Computed values

Within rev-vdW-DF2, TiN(100) with one Ti at 2.2 Å depth replaced by O (oxygen relaxes away from the ideal site) (remark: run without spin, though it may be magnetic) is found to have a d_min(O–Ti) of 2.14 Å.